Within r2SCAN, a neutral Pd vacancy in LaPdPb in P-62m (Pd-rich) is found to have a formation energy of 1.45 eV.
Within r2SCAN, a neutral vacant N site (Va$_\text{N}$) in Ti$_3$MgN$_4$ in C2/m, No. 12 (in the nitrogen-rich limit) is found to have a formation energy of 3.39 eV.
A neutral vacant Cu site (Va$_\text{Cu}$) in InHgCuTe$_3$ in Cm, No. 8 (in the copper-rich limit) was studied in r2SCAN+rVV10, where its formation energy equals 0.33 eV.
Within r2SCAN, a neutral vacant Ru site (Va$_\text{Ru}$) in RuCaNaGe$_2$ in C2/m, No. 12 (in the ruthenium-rich limit) is found to have a formation energy of 1.20 eV.